{"formula": "TiMn2Rh3", "sg": "Cmmm", "xc": "r2SCAN meta-GGA", "magnetic moment per atom [μ_B/atom]": 1.54}
{"formula": "hexagonal Hf6MnTe2", "sg": "P-62m", "xc": "r2SCAN meta-GGA", "magnetic moment per atom [μ_B/atom]": 0.24}
{"formula": "orthorhombic CuCrSnS4", "sg": "Imma", "xc": "r2SCAN meta-GGA", "magnetic moment per atom [μ_B/atom]": 0.00}
{"formula": "Ni8Zn2In", "sg": "C2/m", "xc": "r2SCAN meta-GGA", "magnetic moment per atom [μ_B/atom]": 0.23}
{"formula": "TlMgTiBr6", "sg": "Cc", "xc": "r2SCAN+U+rVV10", "magnetic moment per atom [μ_B/atom]": 0.11}
{"formula": "orthorhombic FeNiRh", "sg": "Imm2", "xc": "r2SCAN meta-GGA", "magnetic moment per atom [μ_B/atom]": 1.65}
{"formula": "trigonal CaEu(OH)2Br2", "sg": "P3m1", "xc": "r2SCAN meta-GGA", "magnetic moment per atom [μ_B/atom]": 0.88}
{"formula": "Na3YNp2Se6", "sg": "C2/m", "xc": "r2SCAN+rVV10", "magnetic moment per atom [μ_B/atom]": 0.67}
{"formula": "AmIBr", "sg": "Pnma", "xc": "r2SCAN+rVV10", "magnetic moment per atom [μ_B/atom]": 2.33}
{"formula": "Li3Sc3TcO8", "sg": "R-3m", "xc": "r2SCAN meta-GGA", "magnetic moment per atom [μ_B/atom]": 0.00}
{"formula": "Tl2AgNpS4", "sg": "P2/m", "xc": "r2SCAN meta-GGA", "magnetic moment per atom [μ_B/atom]": 0.00}
{"formula": "BaLaCrO4", "sg": "I4mm", "xc": "r2SCAN+U", "magnetic moment per atom [μ_B/atom]": 0.00}